Calculated properties

C14 Al2Hf (space group P6_3/mmc) (structure relaxed at the r²SCAN level) was studied in RPA, where its formation energy equals -0.44 eV per atom.